First-principles data

DFT-HSE06 predicts that Ta on Hf's site next to Zr on Hf's site in monoclinic HfO2 in P21/c (charge -1, spin 1, about C1 symmetry, nucleus: Hf with 7 O at 2.06 to 2.24 Å, 4.04 Å from the atom with the most spin) (remark: hardly checked against measurements for such a metal; the isotropic part lacks core polarization) has a ¹⁷⁷Hf HFC principal value Aii (lowest in magnitude) of 3.89 MHz, a hafnium-177 hyperfine interaction tensor eigenvalue with the middle absolute value of 4.08 MHz and a ¹⁷⁷Hf HFC principal value Aii (greatest in magnitude) of 5.04 MHz.